Computed values

[derived from DFT (r2SCAN)] RbNa(NO3)2 [Pc], start: r²SCAN: band gap of the r2SCAN starting point for G0W0 = 3.70 eV
[derived from DFT (r2SCAN)] rhombohedral BBa₂F₂₂V₃ [R3, No. 146], start: r²SCAN: band gap of the r2SCAN starting point for G0W0 = 2.99 eV
[derived from DFT (r2SCAN)] monoclinic GeK₁₀MgS₂₀Sc₈ [P2, No. 3]: band gap of the r2SCAN starting point for G0W0 = 1.33 eV
[derived from DFT (r2SCAN)] triclinic Ba₆F₃₆HIn₆Li₆NO [P1, No. 1], start: r²SCAN: band gap of the r2SCAN starting point for G0W0 = 1.71 eV